formula	space group	case	method	remark	result
AgCu6	#71	(110)-oriented surface, t_film = 8.4 Å	SG4	-	density of states N(E) averaged over approximately E_F ± 0.2 eV 0.324 states/eV per atom
MgCd2Hg2S5	#119	(100)-oriented surface, t_film = 6.2 Å	DFT-HSE06	-	electron affinity 4.03 eV
MnHfSb2	P-3m1	(10-10) surface, 13.7 Å film	DFT-HSE06	doubtful: it includes the strain energy of another functional's geometry	surface energy 0.84 J/m²
CoPTe	#14	(010)-oriented surface, t_film = 11.5 Å	PET-OMat-S (machine-learned potential)	-	surface energy 0.83 J/m²
La8CuSn2	#2	(010)-oriented surface, t_film = 6.4 Å	SG4	-	theoretical band gap 0.00 eV
Mg5La4Y	#123	-	DFT-r2SCAN	-	volume per atom 30.8 Å³ per atom
In7AsSb6	#119	neutral native antimony interstitial, 28-site supercell, all Δμ = 0 relative to the elemental phases	DFT-r2SCAN	-	energy of formation 2.72 eV
La2Ni3IrGe4	#35	arsenic replacing germanium (next to 2 Ir and 2 Ni), 1 out of 12	optB88-vdW	-	density of states N(E) averaged over approximately E_F ± 0.4 eV 0.677 states/eV per atom